GGA-PBEsol predicts that ZnGeSi2N4 (space group I-4) has a cell volume per atom of 11 Å3/atom.
GFN1-xTB (tight binding) predicts that zinc blende Sn0.5Ge0.5 has a cell volume per atom of 28 Å3/atom.
DFT-LDA predicts that BC2N (space group P2221) (+1% [001] uniaxial strain) has a cell volume per atom of 6 Å3/atom.
MACE-MPA-0 (machine-learned potential) predicts that FeCo7 (space group Fmmm) has a cell volume per atom of 11 Å3/atom.
r²SCAN gives Sr2BiNbO6 (space group Amm2) a cell volume per atom of 23 Å3/atom.
GFN1-xTB (tight binding) predicts that ordered Ge0.125Si0.875C (space group P3m1) has a cell volume per atom of 11 Å3/atom.
PET-OMAD-S (machine-learned potential) predicts that ordered In0.5Ga0.5N (space group P3m1) ((11-20) in-plane biaxial strain of -1.5%) has a cell volume per atom of 13 Å3/atom.
PET-OMAD-S (machine-learned potential) predicts that Ga4P2SbAs (space group Cm) (+2.4% biaxial strain in the (001) plane) has a cell volume per atom of 23 Å3/atom.
GGA-PBEsol predicts that In5Al2PAs6 (space group Imm2) ((001) in-plane biaxial strain of -0.5%) has a cell volume per atom of 26 Å3/atom.
PET-MAD-S 1.6 (machine-learned potential) predicts that Cd3Zn3S5Se (space group Pmm2) has a cell volume per atom of 19 Å3/atom.
DFT-LDA gives WSnS3Se (space group P3m1) a cell volume per atom of 20 Å3/atom.
MACE-MPA-0 (machine-learned potential) predicts that Ca2NbPbO6 (space group P4/mmm) has a cell volume per atom of 15 Å3/atom.